r²SCAN+rVV10 gives antipolar HfO2 (orthorhombic, Pbca, No. 61) with cation-site occupancies of 12.5% Y and 6.25% Ti and a compensating O-site vacancy fraction of 3.12% (stress-free, one quasi-random Hf26Y4Ti2O62 cell) an effective coordination number of yttrium of 6.5, an average bond length lav of Y of 2.260 Å, an effective coordination number of hafnium of 6.6, an average bond length lav of Hf of 2.128 Å, an effective coordination number of titanium of 5.3 and an average bond length lav of Ti of 1.940 Å. DFT-HSE06 predicts that polar orthorhombic (Pca21) HfO2 with Se on 3.12% of the anion sites (stress-free, Hf32O62Se2 cell) (remark: not checked against measurements) has a Hill average of the bulk modulus, KH of 205 GPa and a G_VRH of 101 GPa. r²SCAN+rVV10 gives the etch step (*N)2SiF2 + HF(g) → (*N)SiF3 + *NH (HF breaking the Si-N back bond; once the site has reacted with 1 HF) on (10-10) face of beta-Si3N4 carrying 4.5 NH2 and 4.5 NH groups per square nanometer (1.32 nm² cell) a Si-F distance at the transition state (a bond that the reaction forms) of 2.17 Å, a N-H distance at the transition state (a bond that the reaction forms) of 1.15 Å, a fluorine–hydrogen separation in the transition state for the bond that breaks of 1.30 Å, a silicon–nitrogen separation in the transition state for the bond that breaks of 1.88 Å and a lower bound on the imaginary frequency of the transition state of 382 cm-1. HISS gives near-interfacial O_i defect in an a-HfO2/a-InGaZn4O7 stack (0.5 Å into the amorphous InGaZn4O7 from interface 1, bonded to 1 Ga + 1 In + 2 Zn at charge 0, bonded to 1 Ga + 1 In + 2 Zn at charge -2) (remark: one site in one model; a metastable level in HSE06; includes a wider rearrangement of the stack; the defect moves or rebonds away from this site; the same calculation in HSE06 missed its lab check) a Fermi level above the amorphous InGaZn4O7 VBM at which charge states -1 and -2 have equal formation energy of 2.11 eV. HSE06 on r²SCAN+rVV10 geometries gives a slab model of the orthorhombic Pca21 ZrO2 (001) surface (free-standing, 6 cation layers) (polar axis c, with 1 × (Cl⁻ added on the positive face and H⁺ added on the negative face) per 27 Å² cell) (remark: not checked against measurements; rough, as the bare film leaves this phase) an energy of reaction of the pristine film with HCl, per charge pair formed on its faces (negative if exothermic) of -0.751 eV. DFT-r2SCAN predicts that cleavage through a sheet of V on Ir sites in the (111) plane of Ir (Fm-3m) (3.91 V per nm² or 1 per 4 primitive cells of the plane, neutral cell, cut between atomic planes 2.22 Å apart, with V on the relaxed surface after cleaving) has a work function φ (of the face with V) of 5.40 eV. HISS gives Zn on Si's site in 4H-SiC (P63mc) (on the hexagonal site of Si, net spin 2 μB at charge 0 and 1 μB at charge -1, in a metastable form at charge 0 and -1) (remark: the spin is unsure; this method missed its lab check) a (0/-1) thermodynamic transition level above the valence band edge of 0.92 eV and a (0/-1) thermodynamic transition level below the conduction band edge of 2.76 eV. DFT-PBEsol predicts that the band of the antisymmetric C-H stretch of CH3 bonded to N (the lower in wavenumber of 2 such; 3 modes per cell) at the reacting site after the step N-H* + Hf(NEtMe)4 → N-Hf(NEtMe)3* + HNEtMe on silicon (100)-(2×1) surface with one NH2 group and one hydrogen atom per dimer and the groups lined up on one side of the row (1.2 nm² cell) (remark: not checked against measurements; the product may have lower forms) has a surface-normal component of the infrared intensity per cell of 33 km/mol. rev-vdW-DF2 gives an ordered monolayer of the alcohol C18H38O (R-OH → RO* + H*, R = octadecyl, H* on a surface anion) on bare tetragonal SrTiO3(001), TiO2-ended (3.3 molecules per nm², 1 per cell) (remark: not checked against measurements) a monolayer formation energy per molecule from the uncoated substrate and the vapor (negative values favorable) of -2.89 eV and a ΔE_rxn per unit area (vs uncoated surface + gas, negative if exothermic) of -9.6 eV/nm². B3LYP-D4/C-PCM gives Zr(OH)3–OZr(OH)3 + H2O (aqueous Zr–O cleavage, ZrO2 cluster model) (3 further explicit waters, in pure water, hydrolysis) (remark: this method missed its lab check; the metal has fewer neighbors than in many solids, so may react far more easily than its film; the metal may hold too few waters; ωB97M-V's barriers on metals are below measured ones; forms with a further bridge, which can be much lower, were left out) a Gibbs energy change at 25 °C on going from the structure at the foot of the ωB97M-V barrier to the one at its top of 49.2 kJ/mol. rev-vdW-DF2 predicts that CH3 adsorbed on Ru(0001) precovered with 1.3 dmpd per nm² (1.59 nm² cell, dmpd: 2,4-dimethylpentadienyl) (remark: this method missed its lab check on clean surfaces; the clean surface's cell may differ in width) has a shift in adsorption energy vs. the clean surface (positive if weaker) of 0.17 eV. DFT-r2SCAN gives Ag migration by the interstitial mechanism in MoP (P-6m2) (remark: not checked against measurements) a migration energy in the (001) plane of 0.92 eV, a migration barrier in all three dimensions of 1.70 eV and a highest saddle-point energy along the Ag diffusion path relative to bulk Ag of 8.42 eV. LAK on r²SCAN geometries predicts that an O atom (bonded to 3 Ga; 3.29 Å from the defect) at an O vacancy (charge +2; the missing O was bonded to 3 Ga; nearest metals Ga at 2.1 Å, Ga at 2.1 Å, Ga at 2.2 Å, Ga at 3.1 Å and Ga at 3.1 Å) in amorphous-phase Ga2O3 (remark: such values missed their lab check; a learned potential made the glass) has a ¹⁷O quadrupolar coupling constant C_Q of 5.87 MHz. harmonic transition-state theory on RPBE//rev-vdW-DF2 predicts that the surface reaction CF2C(O)CHC(CF3)O* → CF3C(O)CHC(CF)O* + F* over η2-CuAl(001) (Al/Cu termination, b < c < a setting) (remark: no saddle, as the path falls straight to the products) has a lg(k_fwd/s⁻¹) at 200 °C of 11.5, a lg(k_fwd/s⁻¹) at 300 °C of 11.7, a lg(k_fwd/s⁻¹) at 400 °C of 11.9 and a common logarithm of the rate constant of the back reaction in s⁻¹ per site, at 300 °C and unit coverages of -4.0. ωB97M-V/C-PCM//B3LYP-D4 predicts that oxalic-acid-induced rupture of the Hf-O linkage in the Hf(OH)3-OHf(OH)3 cluster (a model of HfO2) in aqueous solution (3 further explicit waters, etchant at 1 mol/L, a path on which the metal first binds the new group) (remark: this method missed its lab check; in ωB97M-V/SMD it lies below a neighboring minimum, so is no barrier from that side; includes the metal's uptake of water; the metal may hold too few waters; forms with a further bridge, which can be much lower, were left out) has a ΔG of TS1 for Hf-O bond formation at 25 °C with respect to the separate reactants of -130.4 kJ/mol. rev-vdW-DF2 gives an ordered monolayer of the sulfonic acid C6H6O3S (R-SO3H → RSO3* + H*, R = phenyl, H* on a surface anion) on adsorbate-free GaN(10-10) (3.04 molecules per nm², 1 per cell) (remark: this kind of calculation missed its lab check; such tilts were far too large) a tail-group tilt (from surface normal) of 53 deg. r²SCAN-D4/SMD//B3LYP-D4 with no outer waters gives the aqueous conversion of [Ba(C3H3O4)(H2O)8]⁺ (capped square antiprismatic, singlet, ligand bound by 1 carboxyl O, protonated at carboxyl O) to [Ba(C3H3O4)(H2O)6]⁺ (dodecahedral, singlet, ligand bound by 2 carboxyl O, protonated at carboxyl O) (balanced by liquid water; ligand, in any protonation state: malonate) (remark: not checked against measurements) a ΔG°(25 °C) of -12.4 kJ/mol. DFT-r2SCAN gives an O atom (bonded to 1 Ga and 2 Zn; 1.73 Å from the defect) at interstitial H (charge -1; as a hydroxyl; nearest metals Zn at 2.3 Å, Zn at 2.3 Å, Ga at 2.4 Å, Zn at 2.4 Å and Zn at 2.6 Å) in amorphous GaZnO_x (Ga/Zn = 1/5) (remark: not checked against measurements; a learned potential made the glass; it may ionize in a larger cell; metals trap two of the electrons, and in HSE06 such forms are almost never as stable as charge +1; without the cell's charged background, about 0.2 eV higher per unit of positive charge; with the core hole its sign may differ) an O 1s BE shift (initial state only) vs. mean O BE of the defect-free film of -0.14 eV and an initial-state oxygen 1s core-electron binding energy minus that of the same atom without the defect of 0.09 eV. rev-vdW-DF2//r²SCAN+rVV10 predicts that the reaction CH2* → CH* + H* (decomposition of an adsorbed fragment; the group's H moves to a surface Ge atom that is three or more bonds from its site) bridging neighbouring atoms of two dimers in one row (Ge and Ge) on otherwise clean Si(001)-2×1, with its top layer of Ge (2.36 nm² cell) (remark: r2SCAN+rVV10 missed its lab check on barriers; a state with two lone dangling bonds may have a lower, spin-polarized form; the surface rearranged as it relaxed) has an activation energy of 2.36 eV and a reverse activation barrier Ea,r of 0.68 eV. DFT-r2SCAN predicts that an O atom (bonded to 1 In and 3 Ga; 2.93 Å from the defect) at an O vacancy with one H 3.3 Å away (charge -1; as H on metal; the missing O was bonded to 1 In and 2 Ga; the metals nearest to the vacant site are In at 1.5 Å, Ga at 1.7 Å, Ga at 2.7 Å, Ga at 3.5 Å and In at 3.7 Å) in amorphous InGaO_x (In/Ga = 1/1) (remark: such values missed their lab check; a learned potential made the glass; metals trap two of the electrons, and in HSE06 such forms are almost never as stable as charge +1) has a ¹⁷O quadrupolar coupling constant C_Q of 2.34 MHz and a quadrupole asymmetry parameter η of 0.68. LAK on r²SCAN geometries gives a Zn atom (bonded to 4 O; to 5 O without the defect; 2.84 Å from the defect) at interstitial H (charge -1; as H on metal; nearest metals Zn at 1.7 Å, In at 1.9 Å, Zn at 2.8 Å, Zn at 3.0 Å and Zn at 3.4 Å) in amorphous InZnO_x (In/Zn = 2/1) (remark: such values missed their lab check; a learned potential made the glass; usually not the lowest form at this charge; includes a lasting rearrangement of the glass; the sign means little, as η is near 1) a QCC C_Q for Zn-67 of 25.0 MHz. DFT-PBEsol gives randomly distributed Ag_Al substitutional defects in NiAl (Pm-3m) (6.1 per 100 lattice sites, or 12% of the Al sites) a D_calc of 6.67 g/cc and a relative volume difference from the pristine crystal with the same number of sites (uncertain by 0.5 percentage points or more) of 2.0 %. DFT-r2SCAN predicts that the (V_N–V_Al) defect complex in wurtzite AlN (P63mc) (net spin 0 μB at charge 0 and 1 μB at charge -1) (remark: a lower electronic state was found; such values missed their lab check) has a Franck–Condon shift dFC in charge state 0, from the geometry of charge state -1 of 0.97 eV, a SHR in charge state 0, from the geometry of charge state -1 of 28, an accepting-mode phonon energy ħΩ for charge state 0, along the 0/-1 configuration coordinate of 30 meV, a Franck–Condon shift dFC in charge state -1, from the geometry of charge state 0 of 1.38 eV, a SHR in charge state -1, from the geometry of charge state 0 of 35 and an accepting-mode phonon energy ħΩ for charge state -1, along the 0/-1 configuration coordinate of 35 meV. r²SCAN molecular dynamics gives the recoil ejection of Si from the surface of bare C54-TiSi2(001) (kick along the outward normal to the Si atom, which has 4 Si-Ti and 3 Si-Si bonds to the surface and is outermost, 1.57 nm² cell at 0 K, one trajectory after a recoil of 5.949 eV) a height gained by the silicon atom after 8.43 fs of 0.53 Å, a height gained by the silicon atom after 17.45 fs of 1.07 Å, a height gained by the silicon atom after 25.5 fs of 1.51 Å, a height gained by the silicon atom after 36.18 fs of 2.04 Å, a height gained by the silicon atom after 48.9 fs of 2.57 Å and a height gained by the silicon atom after 64.62 fs of 3.08 Å.